First-principles data

Sn3S4 (C2/m), (201) facet by r2SCAN+rVV10 => surface energy 0.22 J/m2
ErTi2Fe9 (R-3m), (02-21) facet by r²SCAN => surface energy 2.25 J/m2
Ti6AlSb (Pm-3), (111) facet by PBEsol => surface energy 1.89 J/m2
Nb2MoB2 (P4/mbm), (201) facet by r²SCAN => surface energy 3.12 J/m2
Ni7TiO16 (P-3m1), (10-13) facet, without spin polarization by r2SCAN+U+rVV10 => surface energy 1.09 J/m2
Lu2ScNi9 (R3m), (11-20) facet by r²SCAN => surface energy 2.14 J/m2
Fe7Co2 (P-3m1), (10-16) facet by r²SCAN => surface energy 2.79 J/m2
Zr3WN6 (Ia-3), (332) facet by r²SCAN => surface energy 1.31 J/m2